DFT-r2SCAN run on ZrPd₅Ga intermetallic (P4/mmm) finished: lattice constant a = 4.019 angstrom, c-axis lattice parameter = 6.977 angstrom, crystallographic density D_x = 10.21 g/cm3, nearest-neighbor distance averaged over all atoms = 2.602 angstrom, shortest Ga nearest-neighbour distance = 2.517 angstrom, longest Ga–neighbour distance in the first coordination sphere = 2.517 angstrom
PET-MAD-S 1.6 (machine-learned potential) run on Cs2TiF2Cl4 (C2/m) finished: formation enthalpy = -2.6 eV per atom
DFT-r2SCAN run on Cs₂RuF₆ (cesium ruthenium fluoride) (P3̄m1) finished: average volume per atom = 19 Å³ per atom
SCAN run on Sc4NiIn3 (P4/mmm), no spin finished: density of states N(E) averaged over approximately E_F ± 0.4 eV = 0.668 states/eV per atom